DFT results

Compound	Space group	Case	Method	Remark	Enthalpy of formation [eV per atom]
Hf3Zr3N2	R32, #155	1 + 1 superlattice	SCAN+rVV10	doubtful: it includes the strain energy of another functional's geometry	-1.08
TiNbW2C3	P2/m, #10	2 + 2 superlattice	PET-MAD-S 1.6 (machine-learned potential)	-	-0.51